Simulation summary

monoclinic Ag1 Br5 Pb2 (C2/c, monoclinic) was studied in r2SCAN+rVV10, where its n-type DOS effective mass equals 2.4 m0, its effective DOS N_c (T = 300 K) equals 9.3e+19 per cm³, its energy separation between the two lowest conduction bands equals 0.00 eV, its effective mass of holes equals 1.0 m0, its m_h* (DOS) equals 2.0 m0 and its hole effective density of states (Nv) at 300 K equals 7.2e+19 per cm³.
Within DFT-r2SCAN, epsilon-silver vanadium oxide (C2/m, monoclinic) is found to have an n-type DOS effective mass of 3.6 m0, an effective DOS N_c (T = 300 K) of 1.7e+20 per cm³, an energy separation between the two lowest conduction bands of 1.07 eV, an effective mass of holes of 2.6 m0, a m_h* (DOS) of 6.2 m0 and a hole effective density of states (Nv) at 300 K of 3.9e+20 per cm³.
monoclinic Na2 O12 Te3 Ti1 (C2/m, monoclinic) was studied in DFT-r2SCAN, where its n-type DOS effective mass equals 0.54 m0, its effective DOS N_c (T = 300 K) equals 1e+19 per cm³, its energy separation between the two lowest conduction bands equals 1.62 eV, its effective mass of holes equals 2.6 m0, its m_h* (DOS) equals 7.6 m0 and its hole effective density of states (Nv) at 300 K equals 5.2e+20 per cm³.
monoclinic Cr3 S8 Tl1 V2 (Cm, monoclinic) was studied in DFT-r2SCAN, where its n-type DOS effective mass equals 9.6 m0, its effective DOS N_c (T = 300 K) equals 7.4e+20 per cm³, its energy difference from the first conduction band to the next with the same spin equals 0.05 eV, its effective mass of holes equals 2.1 m0, its m_h* (DOS) equals 1.6 m0 and its hole effective density of states (Nv) at 300 K equals 5.1e+19 per cm³.
Within r2SCAN+rVV10, tetragonal Ba1 Cl4 Li2 (I-42d, tetragonal) is found to have an n-type DOS effective mass of 0.46 m0, an effective DOS N_c (T = 300 K) of 7.9e+18 per cm³, an energy separation between the two lowest conduction bands of 0.38 eV, an effective mass of holes of 6.3 m0, a m_h* (DOS) of 6.4 m0 and a hole effective density of states (Nv) at 300 K of 4.1e+20 per cm³.
rhombohedral lutetium(III) hydroxide (Lu(OH)3) (R-3, rhombohedral) was studied in DFT-r2SCAN, where its n-type DOS effective mass equals 0.47 m0, its effective DOS N_c (T = 300 K) equals 8e+18 per cm³, its energy separation between the two lowest conduction bands equals 1.85 eV, its effective mass of holes equals 2.9 m0, its m_h* (DOS) equals 7.5 m0 and its hole effective density of states (Nv) at 300 K equals 5.1e+20 per cm³.
Within r2SCAN+U, hexagonal Ce1 Cl6 Pu1 (P-6, hexagonal) is found to have an n-type DOS effective mass of 8.9 m0, an effective DOS N_c (T = 300 K) of 6.6e+20 per cm³, an energy difference from the first conduction band to the next with the same spin of 0.08 eV, an E_CBM(opposite spin) − E_CBM of 1.63 eV, an effective mass of holes of 41 m0 and a m_h* (DOS) of 13 m0.
Cs2RbPtO2 (Pnnm) was studied in r2SCAN+rVV10, where its n-type DOS effective mass equals 9.9 m0, its effective DOS N_c (T = 300 K) equals 7.8e+20 per cm³, its energy difference from the first conduction band to the next with the same spin equals 0.00 eV, its effective mass of holes equals 7.4 m0, its m_h* (DOS) equals 9.1 m0 and its hole effective density of states (Nv) at 300 K equals 6.9e+20 per cm³.
Within DFT-r2SCAN, MnScGaS4 (Pnma) is found to have an n-type DOS effective mass of 1.3 m0, an effective DOS N_c (T = 300 K) of 3.5e+19 per cm³, an energy difference from the first conduction band to the next with the same spin of 0.15 eV, an effective mass of holes of 1.9 m0, a m_h* (DOS) of 2.3 m0 and a hole effective density of states (Nv) at 300 K of 8.5e+19 per cm³.
Within r2SCAN+rVV10, Sn3As4 (P-43m) is found to have an n-type DOS effective mass of 0.35 m0, an effective DOS N_c (T = 300 K) of 5.2e+18 per cm³, an energy separation between the two lowest conduction bands of 0.00 eV, an effective mass of holes of 0.43 m0, a m_h* (DOS) of 2.7 m0 and a hole effective density of states (Nv) at 300 K of 1.1e+20 per cm³.
tetragonal Pt1 Se1 (P42/m, tetragonal) was studied in DFT-r2SCAN, where its n-type DOS effective mass equals 0.51 m0, its effective DOS N_c (T = 300 K) equals 9.1e+18 per cm³, its energy separation between the two lowest conduction bands equals 1.72 eV, its effective mass of holes equals 0.92 m0, its m_h* (DOS) equals 1.8 m0 and its hole effective density of states (Nv) at 300 K equals 5.9e+19 per cm³.
Cs3La2US6 (C2/m) was studied in r2SCAN+rVV10, where its n-type DOS effective mass equals 1.2 m0, its effective DOS N_c (T = 300 K) equals 3.1e+19 per cm³, its energy difference from the first conduction band to the next with the same spin equals 0.00 eV, its effective mass of holes equals 34 m0, its m_h* (DOS) equals 14 m0 and its hole effective density of states (Nv) at 300 K equals 1.4e+21 per cm³.
Ba2BiV3O11 (P21/c) was studied in DFT-r2SCAN, where its n-type DOS effective mass equals 7.7 m0, its effective DOS N_c (T = 300 K) equals 5.3e+20 per cm³, its energy separation between the two lowest conduction bands equals 0.00 eV, its effective mass of holes equals 13 m0, its m_h* (DOS) equals 12 m0 and its hole effective density of states (Nv) at 300 K equals 9.8e+20 per cm³.
Within r2SCAN+rVV10, rhombohedral As2 Ra1 Th1 (R-3m, rhombohedral) is found to have an n-type DOS effective mass of 0.80 m0, an effective DOS N_c (T = 300 K) of 1.8e+19 per cm³, an energy separation between the two lowest conduction bands of 1.93 eV, an effective mass of holes of 0.62 m0, a m_h* (DOS) of 1.2 m0 and a hole effective density of states (Nv) at 300 K of 3.2e+19 per cm³.
Within r2SCAN+rVV10, Pr2OCl3 (C2/m) is found to have an n-type DOS effective mass of 7.1 m0, an effective DOS N_c (T = 300 K) of 4.8e+20 per cm³, an energy separation between the two lowest conduction bands of 0.17 eV, an effective mass of holes of 31 m0, a m_h* (DOS) of 17 m0 and a hole effective density of states (Nv) at 300 K of 1.8e+21 per cm³.
Within DFT-r2SCAN, orthorhombic F6 Ir1 Tl3 (Immm, orthorhombic) is found to have an n-type DOS effective mass of 1.4 m0, an effective DOS N_c (T = 300 K) of 4.3e+19 per cm³, an energy separation between the two lowest conduction bands of 0.28 eV, an effective mass of holes of 19 m0, a m_h* (DOS) of 25 m0 and a hole effective density of states (Nv) at 300 K of 3.1e+21 per cm³.
Within DFT-r2SCAN, orthorhombic Be1 F4 Li1 Na1 (Pnma, orthorhombic) is found to have an n-type DOS effective mass of 0.70 m0, an effective DOS N_c (T = 300 K) of 1.5e+19 per cm³, an energy separation between the two lowest conduction bands of 0.86 eV, an effective mass of holes of 13 m0, a m_h* (DOS) of 17 m0 and a hole effective density of states (Nv) at 300 K of 1.8e+21 per cm³.
Within r2SCAN+U, monoclinic F5 Fe1 Zn1 (P21/c, monoclinic) is found to have an n-type DOS effective mass of 47 m0, an effective DOS N_c (T = 300 K) of 8e+21 per cm³, an energy difference from the first conduction band to the next with the same spin of 0.00 eV, an effective mass of holes of 5.2 m0, a m_h* (DOS) of 5.4 m0 and a hole effective density of states (Nv) at 300 K of 3.1e+20 per cm³.
rhombohedral Bi1 La3 O14 Sn4 (R-3m, rhombohedral) was studied in DFT-r2SCAN, where its n-type DOS effective mass equals 0.56 m0, its effective DOS N_c (T = 300 K) equals 1e+19 per cm³, its energy separation between the two lowest conduction bands equals 1.21 eV, its effective mass of holes equals 2.9 m0, its m_h* (DOS) equals 11 m0 and its hole effective density of states (Nv) at 300 K equals 9.4e+20 per cm³.
Within r2SCAN+rVV10, trigonal Ag1 Br3 Mg1 (P-31m, trigonal) is found to have an n-type DOS effective mass of 0.34 m0, an effective DOS N_c (T = 300 K) of 4.9e+18 per cm³, an energy separation between the two lowest conduction bands of 1.33 eV, an effective mass of holes of 1.7 m0, a m_h* (DOS) of 4.3 m0 and a hole effective density of states (Nv) at 300 K of 2.3e+20 per cm³.
cubic I6 Rb1 Ta1 (F-43m, cubic) was studied in r2SCAN+rVV10, where its n-type DOS effective mass equals 4.0 m0, its effective DOS N_c (T = 300 K) equals 2e+20 per cm³, its energy separation between the two lowest conduction bands equals 0.00 eV, its effective mass of holes equals 1.1 m0, its m_h* (DOS) equals 4.8 m0 and its hole effective density of states (Nv) at 300 K equals 2.7e+20 per cm³.
Within r2SCAN+rVV10, triclinic C16H10ClCuN5O (P-1, triclinic) is found to have an n-type DOS effective mass of 2.9 m0, an effective DOS N_c (T = 300 K) of 1.3e+20 per cm³, an energy difference from the first conduction band to the next with the same spin of 0.08 eV, a m_h* (DOS) of 15 m0, a hole effective density of states (Nv) at 300 K of 1.5e+21 per cm³ and an energy separation to the next valence band of the same spin of 0.16 eV.
orthorhombic Cr2 O8 Rb1 Sc1 (Pnma, orthorhombic) was studied in DFT-r2SCAN, where its n-type DOS effective mass equals 9.2 m0, its effective DOS N_c (T = 300 K) equals 7e+20 per cm³, its energy separation between the two lowest conduction bands equals 0.00 eV, its effective mass of holes equals 8.9 m0, its m_h* (DOS) equals 11 m0 and its hole effective density of states (Nv) at 300 K equals 8.7e+20 per cm³.
monoclinic Ce1 N6 Pu2 Sr3 (C2/m, monoclinic) was studied in DFT-r2SCAN, where its n-type DOS effective mass equals 2.2 m0, its effective DOS N_c (T = 300 K) equals 8.4e+19 per cm³, its energy difference from the first conduction band to the next with the same spin equals 0.03 eV, its E_CBM(opposite spin) − E_CBM equals 0.25 eV, its effective mass of holes equals 1.3 m0 and its m_h* (DOS) equals 1.6 m0.